First-principles data

Crystal & Symmetry & Theory & Remark & Heat of formation [eV per atom] \\
\hline
K$_{3}$Bi$_{3}$TeS$_{2}$Se$_{3}$ & Cm & SCAN & doubtful: it includes the strain energy of another functional's geometry & -0.80 \\
SrS$_{2}$O$_{6}$ (strontium dithionate) & R3 & r2SCAN+D3(BJ) & - & -1.90 \\
Cs$_{2}$K$_{2}$OAt$_{2}$ & I4/mmm & PBEsol & - & -1.35 \\
HfCdGa$_{2}$ & P4/mmm & r2SCAN & - & -0.28 \\
TaZrTi2N4 & Pmm2 & SCAN & doubtful: it includes the strain energy of another functional's geometry & -1.66 \\
KPbSb & P6$_{3}$mc & AM05 & - & -0.27 \\
ordered Cd$_{0.8}$Mg$_{0.2}$Se$_{0.4}$Te$_{0.6}$ & Imm2 & r2SCAN+rVV10 & - & -0.69 \\
Y$_{3}$RhIn$_{2}$Al$_{3}$ & P$\bar{6}$2m & optPBE-vdW & - & -0.66 \\
V2Fe & P-3m1 & HSE06 & - & 0.16 \\
Hg$_{5}$Zn$_{2}$Se$_{7}$ & I$\bar{4}$m2 & AM05 & doubtful: it includes the strain energy of another functional's geometry & -0.34 \\
Ca$_{2}$BN$_{2}$I & R$\bar{3}$m & r2SCAN & - & -1.55 \\
Ag2CS3 & P21/m & HSE06 & doubtful: it includes the strain energy of another functional's geometry & 0.10 \\
Zr$_{3}$Pt & Pm$\bar{3}$n & r2SCAN & - & -0.61 \\
Ga$_{2}$InNSb$_{2}$ & Imm2 & r2SCAN+SOC & - & -0.12 \\
HfZrPdZn & P4mm & r2SCAN & - & -0.43 \\
Ti3MoSi2 & Fmm2 & PBEsol & - & -0.69 \\
Hf$_{2}$CoPtGe$_{2}$ & P3m1 & HSE06 & - & -0.74 \\
HfGeSi$_{2}$O$_{8}$ & Immm & LDA & - & -2.86 \\
Y$_{2}$ZnGeN$_{4}$ & I$\bar{4}$ & r2SCAN+D3(BJ)-ATM & - & -0.95 \\
ZnNb$_{2}$B$_{6}$ & P6/mmm & BEEF-vdW & - & -0.37 \\
Ta3NbW4 & Cmmm & r2SCAN+D3(BJ)-ATM & - & -0.08 \\
ordered Zn$_{0.5}$Hg$_{0.5}$Se$_{0.5}$Te$_{0.5}$ & Cm & SevenNet-l3i5 (machine-learned potential) & - & -0.34 \\
Zn$_{3}$Sb$_{6}$Se$_{2}$S & Cm & LDA & - & -0.21 \\
In$_{2}$TlAl$_{2}$Sb$_{5}$ & Imm2 & PBEsol & - & -0.03 \\
SrMg$_{2}$Pd & R3m & WC & doubtful: it includes the strain energy of another functional's geometry & -0.35 \\
NaGaSTe & Cc & HSE06 & doubtful: it includes the strain energy of another functional's geometry & -0.89 \\
BaSrZn4 & Imm2 & TM & doubtful: it includes the strain energy of another functional's geometry & -0.11 \\
Al4PAs3 & P-4m2 & r2SCAN & - & -0.66 \\
ordered TlGaS$_{0.5}$Se$_{1.5}$ & R3m & BEEF-vdW & - & -0.33 \\
CaLa2InS & P4/mmm & PBEsol & - & -0.95 \\
CaY$_{3}$ & P$\bar{6}$m2 & OFR2 & - & 0.05 \\
Ti$_{2}$Ge & I4/mmm & PET-OMAD-S (machine-learned potential) & - & -0.53 \\